First-principles data

At the DD-PBE0 level, Zr incorporated on the Nb sublattice (Zr_Nb) in K2TaNbO6 (Cm) (1 of 4 replaced) shows a calculated electronic gap between occupied and empty levels of 0.000 eV and a maximum atom-resolved spin moment of 0.058 Bohr magnetons.
According to DFT (r2SCAN), the YMnPdSi2 (100) surface (I-4m2) (thickness t = 4.0 Å) has a net spin moment of 0.9 μB/atom.